Simulation summary

Task: estimate the r2SCAN result for chalcopyrite CuGaSe₂ (I4̄2d, #122).
Answer: lattice constant a 5.610 Å, lattice constant c 11.10 Å, density 5.536 g/cm³, mean distance to the nearest neighbour 2.415 Å, shortest distance from Cu to its first shell of neighbours 2.409 Å and longest distance from Cu to its first shell of neighbours 2.409 Å
Experimentally, it has a = 5.614, c = 11.03 Å (chalcopyrite, 298 K) and a density of 5.57 g/cm³ (chalcopyrite, 298 K).